We ran HSEsol on Ag incorporated on the Si sublattice in quartz (silica) [P3<sub>2</sub>21, trigonal] (lowest-energy configuration for each charge state) (remark: depends on the cell's size; not checked against measurements) and found that its P<sub>min</sub> (q = -1, E<sub>F</sub> at VBM), lowest principal value of the elastic dipole tensor P<sub>ij</sub> (P > 0 for expansion) is 1.7 eV, its intermediate principal component of the defect elastic dipole in charge state -1, Fermi energy at the valence-band maximum, positive for a defect that expands the host is 1.8 eV and its highest elastic dipole principal value for the defect with charge -1, Fermi level at the top of the valence band (expansion positive) is 16.2 eV.
We ran DD-r²SCAN on a F interstitial in zinc-blende Si<sub>0.5</sub>Ge<sub>0.5</sub> (chemically ordered alloy, most stable configuration at every charge state) (remark: the same atoms are lower as another defect; not checked against measurements) and found that its P<sub>min</sub> (q = +1, E<sub>F</sub> at VBM), lowest principal value of the elastic dipole tensor P<sub>ij</sub> (P > 0 for expansion) is 4.3 eV, its intermediate principal component of the defect elastic dipole in charge state +1, Fermi energy at the valence-band maximum, positive for a defect that expands the host is 4.3 eV and its highest elastic dipole principal value for the defect with charge +1, Fermi level at the top of the valence band (expansion positive) is 17.5 eV.
We ran DFT-r2SCAN on a H interstitial paired with substitutional Si in diamond (carbon) (lowest-energy configuration for each charge state) and found that its P<sub>min</sub> (q = +1, E<sub>F</sub> at VBM), lowest principal value of the elastic dipole tensor P<sub>ij</sub> (P > 0 for expansion) is 29.9 eV, its intermediate principal component of the defect elastic dipole in charge state +1, Fermi energy at the valence-band maximum, positive for a defect that expands the host is 30.5 eV and its highest elastic dipole principal value for the defect with charge +1, Fermi level at the top of the valence band (expansion positive) is 52.8 eV.
When Cu incorporated on the Si sublattice in zinc-blende silicon carbide (lowest-energy configuration for each charge state) is calculated with DFT-HSE06 (remark: the spin is unsure; not checked against measurements), the P<sub>min</sub> (q = -1, E<sub>F</sub> at VBM), lowest principal value of the elastic dipole tensor P<sub>ij</sub> (P > 0 for expansion) is 3.0 eV, the intermediate principal component of the defect elastic dipole in charge state -1, Fermi energy at the valence-band maximum, positive for a defect that expands the host is 3.0 eV and the highest elastic dipole principal value for the defect with charge -1, Fermi level at the top of the valence band (expansion positive) is 10.8 eV.
We ran DFT-HSE06 on Co incorporated on the B sublattice in c-boron nitride (lowest-energy configuration for each charge state) (remark: not checked against measurements) and found that its P<sub>min</sub> (q = +1, E<sub>F</sub> at VBM), lowest principal value of the elastic dipole tensor P<sub>ij</sub> (P > 0 for expansion) is 15.2 eV, its intermediate principal component of the defect elastic dipole in charge state +1, Fermi energy at the valence-band maximum, positive for a defect that expands the host is 15.5 eV and its highest elastic dipole principal value for the defect with charge +1, Fermi level at the top of the valence band (expansion positive) is 26.6 eV.
When Li incorporated on the Zn sublattice in IGZO [P2/m, monoclinic] (ordered-cation model, ground-state structure for each q) is calculated with DD-r²SCAN (remark: not checked against measurements), the P<sub>min</sub> (q = -1, E<sub>F</sub> at VBM), lowest principal value of the elastic dipole tensor P<sub>ij</sub> (P > 0 for expansion) is -6.7 eV, the intermediate principal component of the defect elastic dipole in charge state -1, Fermi energy at the valence-band maximum, positive for a defect that expands the host is -2.1 eV and the highest elastic dipole principal value for the defect with charge -1, Fermi level at the top of the valence band (expansion positive) is -0.8 eV.
When a S interstitial in baddeleyite-type hafnium oxide (most stable configuration on the diffusion path) is calculated with DFT-r2SCAN (remark: a rival form or path lies close; not checked against measurements), the P<sub>min</sub> (q = +2, E<sub>F</sub> at VBM), lowest principal value of the elastic dipole tensor P<sub>ij</sub> (P > 0 for expansion) is 9.0 eV, the intermediate principal component of the defect elastic dipole in charge state +2, Fermi energy at the valence-band maximum, positive for a defect that expands the host is 12.6 eV and the highest elastic dipole principal value for the defect with charge +2, Fermi level at the top of the valence band (expansion positive) is 20.8 eV.
We ran DFT-r2SCAN on an O vacancy in C-type yttrium oxide (lowest-energy configuration for each charge state) (remark: not checked against measurements) and found that its P<sub>min</sub> (q = +2, E<sub>F</sub> at VBM), lowest principal value of the elastic dipole tensor P<sub>ij</sub> (P > 0 for expansion) is 0.8 eV, its intermediate principal component of the defect elastic dipole in charge state +2, Fermi energy at the valence-band maximum, positive for a defect that expands the host is 3.3 eV and its highest elastic dipole principal value for the defect with charge +2, Fermi level at the top of the valence band (expansion positive) is 5.0 eV.
When Si incorporated on the Hf sublattice paired with N incorporated on the O sublattice in ordered Hf<sub>0.5</sub>Zr<sub>0.5</sub>O<sub>2</sub> [Pc, monoclinic] (chemically ordered alloy, most stable configuration at every charge state) is calculated with DFT-HSE06 (remark: not checked against measurements), the P<sub>min</sub> (q = +3, E<sub>F</sub> at VBM), lowest principal value of the elastic dipole tensor P<sub>ij</sub> (P > 0 for expansion) is -8.5 eV, the intermediate principal component of the defect elastic dipole in charge state +3, Fermi energy at the valence-band maximum, positive for a defect that expands the host is -0.3 eV and the highest elastic dipole principal value for the defect with charge +3, Fermi level at the top of the valence band (expansion positive) is 2.7 eV.
We ran HSEsol on a Ni interstitial paired with substitutional B in diamond cubic silicon (lowest-energy configuration for each charge state) and found that its lowest principal elastic dipole moment at charge 0 (positive sign: defect expands the lattice) is -10.1 eV, its middle principal value of the elastic dipole tensor P<sub>ij</sub> at q = 0 (positive = expands the crystal) is -7.7 eV and its elastic dipole tensor, max. principal value (q = 0, > 0 for expansion) is -6.3 eV.
When N incorporated on the O sublattice in wurtzite zinc oxide [P6<sub>3</sub>mc, hexagonal] (lowest-energy configuration for each charge state) is calculated with DFT-HSE06 (remark: not checked against measurements), the P<sub>min</sub> (q = -1, E<sub>F</sub> at VBM), lowest principal value of the elastic dipole tensor P<sub>ij</sub> (P > 0 for expansion) is 0.4 eV, the intermediate principal component of the defect elastic dipole in charge state -1, Fermi energy at the valence-band maximum, positive for a defect that expands the host is 0.4 eV and the highest elastic dipole principal value for the defect with charge -1, Fermi level at the top of the valence band (expansion positive) is 1.3 eV.
We ran RPBE on the Ga–vacancy pair in bcc niobium (most stable configuration on the diffusion path) (remark: the same calculation in PBEsol missed its lab check) and found that its P<sub>min</sub>, lowest principal value of the elastic dipole tensor P<sub>ij</sub> (P > 0 for expansion) is -12.1 eV, its P<sub>2</sub>, elastic dipole tensor eigenvalue with P<sub>1</sub> ≤ P<sub>2</sub> ≤ P<sub>3</sub> (positive for expansion) is -12.1 eV and its elastic dipole tensor, max. principal value (> 0 for expansion) is -9.4 eV.
When Si on La's site in hexagonal La2O3 [P-3m1] (in its lowest form at each charge) is calculated with DFT-HSE06 (remark: not checked against measurements), the P<sub>min</sub> (q = +1, E<sub>F</sub> at VBM), lowest principal value of the elastic dipole tensor P<sub>ij</sub> (P > 0 for expansion) is -9.6 eV, the intermediate principal component of the defect elastic dipole in charge state +1, Fermi energy at the valence-band maximum, positive for a defect that expands the host is -9.6 eV and the highest elastic dipole principal value for the defect with charge +1, Fermi level at the top of the valence band (expansion positive) is 4.8 eV.
We ran DFT-HSE06 on a H interstitial paired with Mg incorporated on the Al sublattice in alpha-alumina [R-3c, rhombohedral] (lowest-energy configuration for each charge state) (remark: not checked against measurements) and found that its lowest principal elastic dipole moment at charge 0 (positive sign: defect expands the lattice) is 6.0 eV, its middle principal value of the elastic dipole tensor P<sub>ij</sub> at q = 0 (positive = expands the crystal) is 11.7 eV and its elastic dipole tensor, max. principal value (q = 0, > 0 for expansion) is 12.8 eV.
We ran DFT-HSE06 on an Al vacancy paired with Zn incorporated on the Al sublattice in wurtzite aluminum nitride (most stable configuration on the diffusion path) (remark: the pair may not be bound; a rival form or path lies close; not checked against measurements) and found that its P<sub>min</sub> (q = -4, E<sub>F</sub> at VBM), lowest principal value of the elastic dipole tensor P<sub>ij</sub> (P > 0 for expansion) is -10.4 eV, its intermediate principal component of the defect elastic dipole in charge state -4, Fermi energy at the valence-band maximum, positive for a defect that expands the host is 33.8 eV and its highest elastic dipole principal value for the defect with charge -4, Fermi level at the top of the valence band (expansion positive) is 34.1 eV.
We ran DD-r²SCAN on P on Ga's site in beta-Ga2O3 [C2/m] (in its lowest form at each charge) (remark: not checked against measurements) and found that its P<sub>min</sub> (q = +2, E<sub>F</sub> at VBM), lowest principal value of the elastic dipole tensor P<sub>ij</sub> (P > 0 for expansion) is -5.1 eV, its intermediate principal component of the defect elastic dipole in charge state +2, Fermi energy at the valence-band maximum, positive for a defect that expands the host is -3.9 eV and its highest elastic dipole principal value for the defect with charge +2, Fermi level at the top of the valence band (expansion positive) is -0.4 eV.
When B on Si's site next to a vacancy of O in HfSiO4 [I41/amd] (in its lowest form at each charge) is calculated with DD-r²SCAN (remark: not checked against measurements), the P<sub>min</sub> (q = +1, E<sub>F</sub> at VBM), lowest principal value of the elastic dipole tensor P<sub>ij</sub> (P > 0 for expansion) is -12.8 eV, the intermediate principal component of the defect elastic dipole in charge state +1, Fermi energy at the valence-band maximum, positive for a defect that expands the host is -11.2 eV and the highest elastic dipole principal value for the defect with charge +1, Fermi level at the top of the valence band (expansion positive) is -0.3 eV.
We ran DFT-r2SCAN on interstitial B in diamond-cubic Ge [Fd-3m] (in the lowest form on its migration path) (remark: a rival form or path lies close; this method missed its lab check) and found that its P<sub>min</sub> (q = +1, E<sub>F</sub> at VBM), lowest principal value of the elastic dipole tensor P<sub>ij</sub> (P > 0 for expansion) is 1.9 eV, its intermediate principal component of the defect elastic dipole in charge state +1, Fermi energy at the valence-band maximum, positive for a defect that expands the host is 7.9 eV and its highest elastic dipole principal value for the defect with charge +1, Fermi level at the top of the valence band (expansion positive) is 15.4 eV.
We ran DFT-HSE06 on interstitial Mg in Si2N2O [Cmc21] (in the lowest form on its migration path) (remark: not checked against measurements) and found that its P<sub>min</sub> (q = +2, E<sub>F</sub> at VBM), lowest principal value of the elastic dipole tensor P<sub>ij</sub> (P > 0 for expansion) is -11.1 eV, its intermediate principal component of the defect elastic dipole in charge state +2, Fermi energy at the valence-band maximum, positive for a defect that expands the host is -11.1 eV and its highest elastic dipole principal value for the defect with charge +2, Fermi level at the top of the valence band (expansion positive) is -9.0 eV.
We ran DFT-HSE06 on P incorporated on the Ga sublattice in wurtzite gallium nitride [P6<sub>3</sub>mc, hexagonal] (lowest-energy configuration for each charge state) (remark: not checked against measurements) and found that its P<sub>min</sub> (q = +2, E<sub>F</sub> at VBM), lowest principal value of the elastic dipole tensor P<sub>ij</sub> (P > 0 for expansion) is -9.6 eV, its intermediate principal component of the defect elastic dipole in charge state +2, Fermi energy at the valence-band maximum, positive for a defect that expands the host is -4.8 eV and its highest elastic dipole principal value for the defect with charge +2, Fermi level at the top of the valence band (expansion positive) is -4.8 eV.
When Ti on In's site next to interstitial O in bixbyite In2O3 [Ia-3] (in its lowest form at each charge) is calculated with DD-r²SCAN (remark: not checked against measurements), the P<sub>min</sub> (q = -1, E<sub>F</sub> at VBM), lowest principal value of the elastic dipole tensor P<sub>ij</sub> (P > 0 for expansion) is -1.9 eV, the intermediate principal component of the defect elastic dipole in charge state -1, Fermi energy at the valence-band maximum, positive for a defect that expands the host is 4.1 eV and the highest elastic dipole principal value for the defect with charge -1, Fermi level at the top of the valence band (expansion positive) is 8.2 eV.
When Cu on Al's site in rhombohedral LaAlO3 [R-3c] (in its lowest form at each charge) is calculated with DD-r²SCAN (remark: rough, as the host's stress is far from linear; the supercell may bias an open shell's anisotropy; not checked against measurements), the lowest principal elastic dipole moment at charge 0 (positive sign: defect expands the lattice) is 3.3 eV, the middle principal value of the elastic dipole tensor P<sub>ij</sub> at q = 0 (positive = expands the crystal) is 4.5 eV and the elastic dipole tensor, max. principal value (q = 0, > 0 for expansion) is 4.5 eV.
We ran DFT-PBEsol on interstitial Ti in monoclinic ZrO2 [P21/c] (in the lowest form on its migration path) (remark: not checked against measurements) and found that its P<sub>min</sub> (q = +2, E<sub>F</sub> at VBM), lowest principal value of the elastic dipole tensor P<sub>ij</sub> (P > 0 for expansion) is -4.0 eV, its intermediate principal component of the defect elastic dipole in charge state +2, Fermi energy at the valence-band maximum, positive for a defect that expands the host is 8.2 eV and its highest elastic dipole principal value for the defect with charge +2, Fermi level at the top of the valence band (expansion positive) is 19.0 eV.
We ran DD-r²SCAN on O incorporated on the P sublattice paired with O incorporated on the P sublattice in ZB indium phosphide (lowest-energy configuration for each charge state) and found that its lowest principal elastic dipole moment at charge 0 (positive sign: defect expands the lattice) is -21.3 eV, its middle principal value of the elastic dipole tensor P<sub>ij</sub> at q = 0 (positive = expands the crystal) is -16.5 eV and its elastic dipole tensor, max. principal value (q = 0, > 0 for expansion) is -9.5 eV.
When Ag incorporated on the Cu sublattice in theta-copper dialuminide is calculated with DFT-r2SCAN (remark: not checked against measurements), the P<sub>min</sub>, lowest principal value of the elastic dipole tensor P<sub>ij</sub> (P > 0 for expansion) is 5.8 eV, the P<sub>2</sub>, elastic dipole tensor eigenvalue with P<sub>1</sub> ≤ P<sub>2</sub> ≤ P<sub>3</sub> (positive for expansion) is 5.8 eV and the elastic dipole tensor, max. principal value (> 0 for expansion) is 7.6 eV.
We ran DFT-HSE06 on interstitial Mg in beta-Si3N4 [P63/m] (in the lowest form on its migration path) (remark: not checked against measurements) and found that its P<sub>min</sub> (q = +2, E<sub>F</sub> at VBM), lowest principal value of the elastic dipole tensor P<sub>ij</sub> (P > 0 for expansion) is -0.1 eV, its intermediate principal component of the defect elastic dipole in charge state +2, Fermi energy at the valence-band maximum, positive for a defect that expands the host is 5.2 eV and its highest elastic dipole principal value for the defect with charge +2, Fermi level at the top of the valence band (expansion positive) is 5.2 eV.
We ran RPBE on a H interstitial in rock-salt tantalum carbide [Fm-3m, cubic] (most stable configuration on the diffusion path) (remark: not checked against measurements) and found that its P<sub>min</sub>, lowest principal value of the elastic dipole tensor P<sub>ij</sub> (P > 0 for expansion) is 3.8 eV, its P<sub>2</sub>, elastic dipole tensor eigenvalue with P<sub>1</sub> ≤ P<sub>2</sub> ≤ P<sub>3</sub> (positive for expansion) is 8.0 eV and its elastic dipole tensor, max. principal value (> 0 for expansion) is 8.0 eV.
When C incorporated on the O sublattice in rock-salt magnesium oxide (lowest-energy configuration for each charge state) is calculated with DD-r²SCAN (remark: the supercell may bias an open shell's anisotropy; not checked against measurements), the P<sub>min</sub> (q = -1, E<sub>F</sub> at VBM), lowest principal value of the elastic dipole tensor P<sub>ij</sub> (P > 0 for expansion) is 6.7 eV, the intermediate principal component of the defect elastic dipole in charge state -1, Fermi energy at the valence-band maximum, positive for a defect that expands the host is 13.0 eV and the highest elastic dipole principal value for the defect with charge -1, Fermi level at the top of the valence band (expansion positive) is 13.0 eV.